amorphous InGaZnO4 of low density (5.24 g/cm³), O atom (bonded to 2 In and 2 Ga; 3.19 Å from the defect) at an O vacancy (charge +2; the missing O was bonded to 2 In and 2 Zn; nearest metals Zn at 2.3 Å, Zn at 3.1 Å, In at 3.1 Å and In at 3.2 Å); LAK on r²SCAN geometries (remark: such values missed their lab check; a learned potential made the glass); ¹⁷O quadrupolar coupling constant C_Q 2.43 MHz